Calculated properties

[LDA] MgAgCl3 (space group R-3, No. 148): bulk modulus = 52 GPa
[r²SCAN] PtS (space group P42/m, No. 84), [110] axis strained uniaxially by -4.5%: energy relative to the unstrained cell = 17.51 meV/atom, uniaxial stress, positive in tension = -7.096 GPa